Calculated properties

| formula | symmetry | theory | ΔHf [eV/atom] |
|---|---|---|---|
| Ti₄Mn₂Zn₃C₃ | C2/c, monoclinic | DFT-r2SCAN | -0.46 |
| MgCdNp₂O₈ | Cmmm, orthorhombic | DFT-r2SCAN | -2.75 |
| La₂Pd₆In | P3̄m1, trigonal | DFT-r2SCAN | -0.79 |
| Rh₂HfGa | P4/mmm, tetragonal | DFT-r2SCAN | -0.90 |
| Sr₂CdCl₆ | P2₁/c, monoclinic | r2SCAN+rVV10 | -2.42 |
| Ti₂TaIr | P4₂/mmc, tetragonal | DFT-r2SCAN | -0.60 |
| Zr₅SnP₂ | I4/mcm, tetragonal | DFT-r2SCAN | -1.10 |
| CaMg4V3O12 | Cc | r2SCAN+U | -2.85 |
| CeMg₂Ag₄ | I4/mmm, tetragonal | DFT-r2SCAN | -0.23 |
| MnPd₅Cu₆ | Immm, orthorhombic | DFT-r2SCAN | -0.16 |
| SrScGe | P4/nmm, tetragonal | DFT-r2SCAN | -0.71 |
| BaNiAl₄ | Pmma, orthorhombic | DFT-r2SCAN | -0.41 |
| MgIn | C2/m, monoclinic | DFT-r2SCAN | -0.10 |
| LiEuAs | Pnma, orthorhombic | DFT-r2SCAN | -1.21 |
| ZrPtCu₄ | F4̄3m, cubic | DFT-r2SCAN | -0.43 |
| K5NaI6 | C2/m | r2SCAN+rVV10 | -1.65 |
| NbFe2B | Cmcm | DFT-r2SCAN | -0.32 |
| LaCoNiGe₂ | I4̄m2, tetragonal | DFT-r2SCAN | -0.64 |
| CaNiGeH | P4/nmm | DFT-r2SCAN | -0.57 |
| KCdAu₃(CN)₆ | P312, trigonal | DFT-r2SCAN | 0.12 |
| PdCr2Te4 | Fd-3m | r2SCAN+rVV10 | -0.37 |
| LiMoTcN₃ | P2₁/m, monoclinic | DFT-r2SCAN | -0.53 |
| TlCaBiO₄ | Imma, orthorhombic | DFT-r2SCAN | -1.58 |
| Pd₃PtIn₂Te₆ | P3̄m1, trigonal | r2SCAN+rVV10 | -0.42 |